crystal, symmetry, case, theory, remark, result
decomposition of adsorbed AlH(CH₃)₂ to adsorbed AlH(CH₃) and CH₃ over Al/Ni-terminated NiAl(110) with 22.4 preadsorbed nickel atoms per square nanometer, -, lateral cell area: 0.94 nm², RPBE//rev-vdW-DF2, an adsorbed state may be short-lived; the surface itself rearranges; the program warned about an electronic state; the layer rearranges into a lower form than its reference, reverse activation barrier from the separately adsorbed products 0.78 eV
2H-molybdenum disulfide, "P6₃/mmc, #194", "defect pair of the S vacancy and a Se-for-S substitution, 2H polytype, at the measured lattice, charge 0, atom: S with 3 Mo at 2.36 to 2.37 Å, 3.2 Å from the defect", PBEsol ΔSCF on r2SCAN geometries, "such values missed their lab check, which had only other elements", core-level S 2p binding-energy shift (relative to the perfect crystal) -0.08 eV
the reactant complex of the gas-phase ligand exchange Co(tmeda)Cl2 + SiH2Cl2 → CoH(tmeda)Cl + SiHCl3, -, quartet; tmeda: tetramethylethylenediamine, ωB97X-D3(BJ), -, Co-Cl distance (bond that the reaction breaks) 2.24 Å; Co-Cl Mayer bond order (bond that the reaction breaks) 0.76; Si-H distance (bond that the reaction breaks) 1.47 Å; Si-H Mayer bond order (bond that the reaction breaks) 0.94; Co-H distance (bond that the reaction forms) 4.25 Å; Co-H Mayer bond order (bond that the reaction forms) 0.00
one bromine atom introduced into the amorphous Ti₃₅Si₂₂N₄₃ structure, -, "in one cell, at the highest saddle of the easiest endless path, with nearby atoms Ti 2.40, Ti 2.42, Ti 2.44, N 2.57, Ti 2.59, N 2.71, Ti 2.74 Å away, without zero-point energy", RPBE on rescaled r2SCAN geometries, "not checked against measurements; a site's energy may be too low, if the glass itself settled; a saddle's energy may be too low, if the glass itself settled; a most stable site has a host atom moved to another place, and a lower one may have been missed; for H in metallic glasses such barriers are mostly above the measured ones; a learned potential made the glass", activation energy of diffusion 4.72 eV
H-terminated Si(100)-(2×1) (one H per dimer atom), -, "band of the O-C stretch of CH3 bonded to O (mixed with the Si-O stretch of O bonded to C and Si; 2 modes per cell) at the reacting site after the step Si-H* + SiPh(OMe)3 → Si-SiPh(OMe)2* + MeOH, A_cell = 1.2 nm²", r2SCAN+rVV10, the product may have lower forms, mean length of the stretching bonds 1.423 Å; Cartesian force constant between the bond's two atoms (along the bond) 20.4 eV/Å²; share of the named motion in the band 73 %
SiH₃SiH₂* dissociation to SiH₃* and SiH₂* on the Si-terminated Mo₃Si(110) surface at a precoverage of 4.4 Cl nm⁻², -, lateral cell area: 1.35 nm², rev-vdW-DF2, -, Si-Si distance in the transition state (breaking bond) 3.29 Å; magnitude of the transition state's imaginary frequency (rigid slab) 85 cm-1; net Bader charge on the adsorbate in the transition state -0.26 e; zero-point correction to the forward barrier -0.01 eV
bare Ru(0001), -, "band of the symmetric Ru-C stretch of CH bonded to two C and Ru (one mode per cell) at the reacting site after the step RuCp2 → C10H9Ru* + H* (RuCp2 dissociates at a C-H bond of a ring), 1.0 nm² cell", r2SCAN+rVV10, such values missed their lab check in r2SCAN+rVV10; the product may have lower forms, harmonic wavenumber 341 cm-1; harmonic wavenumber with D in place of H 322 cm-1
amorphous In-Ga-Zn-O (In:Ga:Zn = 2:1:2), -, "O atom (bonded to 1 In, 1 Ga and 1 Zn; 3.58 Å from the defect) at interstitial H (charge -1; as a hydroxyl; nearest metals In at 2.6 Å, In at 2.7 Å, Ga at 2.7 Å, In at 2.8 Å and In at 3.0 Å)", HSE06 on r2SCAN geometries, "such values missed their lab check; a learned potential made the glass; it may ionize in a larger cell; metals trap two of the electrons, and in HSE06 such forms are almost never as stable as charge +1; includes a lasting rearrangement of the glass", quadrupole coupling C_Q of ¹⁷O 6.29 MHz